First-principles data

| crystal | functional | interfacial energy [J/m2] |
|---|---|---|
| Nb2AlC/AlSb(001) contact | r2SCAN | 1.22 |
| W5Si3/Si(111) contact, with segregated Ir | r2SCAN | 0.84 |
| Ti2N/GaAs(001) contact | r2SCAN | 0.77 |
| Ta2Si on InAs(110) | r2SCAN | 1.51 |
| NbB2 on AlAs(001) | r2SCAN | 1.48 |
| PdSi/Si(001) contact, with segregated P | r2SCAN | 0.89 |
| NiB/GaP(110) contact | r2SCAN | 1.09 |
| MoNi3/O-terminated diamond(001) contact | r2SCAN | -0.23 |
| TaSi2 on Si(110), with segregated Sc | r2SCAN | 1.04 |
| Ni2B/H-terminated diamond(111) contact | r2SCAN | 1.52 |
| HfGe/3C-SiC(110) contact | r2SCAN | 2.19 |
| VZn3/AlGaAs2(110) contact | r2SCAN | 0.98 |